First-principles data

| formula | method | result | lab value |
|---|---|---|---|
| GaAs(110) (F$\bar{4}$3m) on a ZnSe(110) (F$\bar{4}$3m) substrate | r2SCAN+rVV10 | ΔE$_v$ (GaAs relative to ZnSe) 0.86 eV | the interface of GaAs with ZnSe: valence band offset = 0.96 eV (in size, varies up to 0.15 eV with processing) |
| LiAlGe(110) (F$\bar{4}$3m) on a ZrO$_2$(110) (Pca2$_1$) substrate | r2SCAN+rVV10 with HSE06 band edges | ΔE$_v$ (LiAlGe relative to ZrO$_2$) 4.93 eV; ΔE$_c$ (LiAlGe relative to ZrO$_2$) -0.25 eV | - |